crystal  space group  system  method  remark  result
a-InGaZnO<sub>4</sub> (cooling rate 3 K/ps)  -  O atom (neighbours Ga at 1.86 Å (which has 4 O), Zn at 2.00 Å (5 O), Zn at 2.09 Å (4 O), In at 2.11 Å (5 O); 3.54 Å from the defect) at interstitial H (charge -1; as H on metal; nearest metals Zn at 1.8 Å, In at 1.9 Å, Zn at 2.5 Å, In at 3.4 Å and Zn at 3.5 Å)  LAK ΔSCF on r2SCAN geometries  not checked against measurements; a learned potential made the glass; usually not the lowest form at this charge; includes a lasting rearrangement of the glass; without the cell's charged background, about 0.2 eV higher per unit of positive charge  core-level O 1s binding-energy shift (relative to its element's mean in the defect-free film) 0.75 eV
YAl<sub>3</sub>N<sub>4</sub>  Cm  F<sub>N</sub> defect, ordered compound, not a random alloy, Wyckoff site 2a, 4 × Al at d<sub>avg</sub> = 2.02 Å, Δμ<sub>i</sub> = 0 for every element i (relative to the pure element)  HSE06 hybrid DFT  not checked against measurements  formation energy with Fermi level in mid gap -2.99 eV; most stable charge with Fermi level in mid gap 2 e; formation energy with Fermi level at valence band top (charge +2) -6.73 eV
S substituting for Si at the (113) twin boundary in C54 TiSi2  -  substituting for Si 1.8 Å from the boundary plane, one solute atom per 0.72 nm², with a the shortest axis and c the longest  r2SCAN meta-GGA  not checked against measurements  segregation energy from a substitutional site in bulk TiSi2 (negative if bound) -0.12 eV
gas-phase dissociative electron attachment e⁻ + NbO(OMe)2 → Nb(OMe)2 + O⁻  -  -  B2GP-PLYP-D3(BJ)//ωB97X-D3(BJ)  not checked against measurements  thermochemical threshold energy at 0 K 5.98 eV
SiO<sub>2</sub>/Si(110)  -  interstitial H (charge +1; 1.2 Å into the Si from the interface; nearest its centre are H at 0.0 Å, Si at 1.6 Å and Si at 1.6 Å) in a stack  PBEsol on HSE06 geometries  atoms' shifts narrowly missed their lab check; one small model of the interface; includes a wider rearrangement of the stack  initial-state Si 2p binding-energy shift caused by the defect (one atom 3.3 Å from the defect's centre) 0.55 eV; initial-state Si 2p binding-energy shift caused by the defect (mean over 2 atoms 3.5 Å from the defect's centre, the lower in value of 2 sorts there) 0.36 eV; initial-state Si 2p binding-energy shift caused by the defect (one atom 3.5 Å from the defect's centre, the higher in value of 2 sorts there) 0.54 eV; initial-state Si 2p binding-energy shift caused by the defect (mean over 2 atoms 3.6 Å from the defect's centre) 0.39 eV; initial-state O 1s binding-energy shift caused by the defect (one atom 3.6 Å from the defect's centre) 0.51 eV; initial-state Si 2p binding-energy shift caused by the defect (one atom 3.7 Å from the defect's centre) 0.61 eV
BiSbTe<sub>3</sub>  P2/m  La<sub>Bi</sub> defect, alloy with ordered site occupancies  DD-RSH-CAM  this method missed its lab check  only stable charge 0.00 e
MgNiGe  Pnma  r2SCAN-relaxed structure, b < a < c  r2SCAN+SOC  -  ballistic conductance per area (across the (111) plane) 0.587 ×10¹⁵ S/m²
amorphous In-Ga-Zn oxide (In:Ga:Zn = 3:1:2)  -  O atom (bonded to 4 In at 2.10 to 2.27 Å), defect-free, quenched sample 7  r2SCAN meta-GGA  such values missed their lab check; a learned potential made the glass  quadrupole coupling C_Q of ¹⁷O 2.23 MHz; field-gradient asymmetry η 0.77
P42/nmc tetragonal Hf<sub>0.5</sub>Zr<sub>0.5</sub>O<sub>2</sub>, Eu on 18.8% of cation sites, compensating O vacancies on 4.69% of O sites  -  no applied stress, one SQS realization with cell contents Hf<sub>13</sub>Zr<sub>13</sub>Eu<sub>6</sub>O<sub>61</sub>  r2SCAN+rVV10  the tetragonal cell is distorted, and is tetragonal only on average; nearer to cubic than to tetragonal  effective coordination number of O 3.5; mean bond length of O 2.171 Å
the gas-phase dissociative ionization e⁻ + TiF4(PH3) → TiF3(PH3) + F⁺ + 2 e⁻  -  -  PBE0-D3(BJ)//ωB97X-D3(BJ)  not checked against measurements  thermochemical threshold energy at 0 K 22.77 eV
fluorinated monoclinic HfO<sub>2</sub>(-111) surface at a F coverage of 18.3 nm⁻²  -  ligand transfer F* + SiCl2(CH3)2 → Cl* + SiFCl(CH3)2, which hands Cl to a top Hf atom (originally bonded to 5 F and 3 O), surface unit cell of 1.31 nm²  r2SCAN+rVV10  this method missed its lab check on barriers; a lower path may exist; includes a rearrangement after desorption; the starting site has a lower form; the surface is metastable, as it has a lower form  overall barrier (largest rise from any state to a later one, desorption included) 1.38 eV
a parallel bilayer of SnSe2 in AbC CaB stacking  -  sites lettered from the bottom, anions in capitals  optB86b-vdW  not checked against measurements; sensitive to the choice of valence shells  energy relative to AbC AbC stacking 101.44 meV per unit cell; interlayer spacing between the facing atomic planes 3.740 Å
amorphous indium zinc oxide (2:1 In:Zn) with one O replaced by N  -  original O-site coordination: 1 Zn + 2 In at 1.90, 2.05 and 2.08 Å, respectively  HISS  a learned potential made the glass; not checked against measurements, and a related check on crystals missed; one site in one model; includes a lasting rearrangement of the glass  reaction energy of filling the O vacancy (negative if favourable) (from ½N2, charge 0 when empty and -1 when filled, Fermi level at the conduction band minimum) 0.52 eV; reaction energy of filling the O vacancy (negative if favourable) (from ½N2, charge +2 when empty and -1 when filled, Fermi level at the conduction band minimum) 0.35 eV
amorphous oxide of In and Zn in the atomic ratio 1:2  -  O atom (bonded to 1 In and 3 Zn at 1.95 to 2.13 Å), quenched, defect-free, sample ID 2  LAK on r2SCAN geometries  such values missed their lab check; a learned potential made the glass  quadrupole coupling C_Q of ¹⁷O 1.67 MHz
H<sub>3</sub>PO<sub>4</sub>-induced Si–O scission of Si(NHSiH<sub>3</sub>)(OSiH<sub>3</sub>)(OH)-OSiH<sub>3</sub> (SiON cluster model) in water  -  associative attack at 1 molar etchant, with 3 more water molecules included explicitly  ωB97M-V/SMD//B3LYP-D4  this method missed its lab check; the change with temperature is unreliable  Gibbs energy barrier at 80 °C (largest rise from the reactants or any minimum reached first) 79.0 kJ/mol; log10 of the Eyring rate per bond in s⁻¹ (80 °C, 1 mol/L of etchant) 1.2; Gibbs energy barrier at 160 °C (largest rise from the reactants or any minimum reached first) 98.0 kJ/mol; log10 of the Eyring rate per bond in s⁻¹ (160 °C, 1 mol/L of etchant) 1.1
Cu + Cs system (two neutral atoms in free space)  -  lowest-energy state found, with respect to the isolated atoms  scalar-relativistic r2SCAN  not checked against measurements  interaction energy (0.8 Å apart) 442.6 eV; interaction energy (0.9 Å apart) 266.0 eV; interaction energy (1 Å apart) 162.4 eV; interaction energy (1.1 Å apart) 101.5 eV; interaction energy (1.2 Å apart) 64.82 eV; interaction energy (1.3 Å apart) 41.92 eV